Computed values

| Compound | Space group | Case | Functional | Result |
|---|---|---|---|---|
| BaScTe2F | P4/mmm | - | mTASK | computed energy band gap 1.3 eV |
| rhombohedral CsAg2CeCl6 | R3 | in the CsNa2CeCl6 lattice | PBEsol | lowest zone-center optical phonon frequency (negative if imaginary) -27.28 cm-1 |
| tetragonal Ti3InGa2 | P4/mmm | - | PBEsol | lowest zone-center optical phonon frequency (negative if imaginary) 88.91 cm-1; phonon-limited basal-plane resistivity at 300 K 12.84 μΩ·cm; phonon-limited electrical resistivity ρc at 300 K 53.69 μΩ·cm; EPC constant λ 0.264; electronic mean free path ℓ at 300 K 7.043 nm |
| cubic Lu3Zr | Pm-3m | - | LDA | ΔEf 0.1 eV per atom |